r2SCAN ΔSCF on r2SCAN+rVV10 geometries predicts that a surface Cu atom (bonded to 9 Cu, and to C and Fe of the adsorbate; level with the adsorbate-free surface's top heavy atom; one of 2 alike) beside reacted Fe(CO)5 (split into C4FeO4 (on Cu) and CO (on Cu)) on bare Cu(111) (coverage 1.14 per nm²) (remark: its lab check passed, but had no case like this; other products may be lower) has a Cu 2p3/2 BE (vs. E$_F$, one-point calibration to experiment) of 932.96 eV, a binding energy offset of the copper 2p3/2 photoemission peak from the substrate's own peak of 0.16 eV, an initial-state component of the Cu 2p3/2 binding energy shift with respect to the substrate line of 0.23 eV and a final-state contribution to the Cu 2p3/2 core-level shift relative to the substrate peak of -0.07 eV.